With r2SCAN+D3(BJ), we obtain for a 2D form of Ge2PtS2Te2 in C2/m (N = 2 layers) a cleaving energy of 0.40 J/m².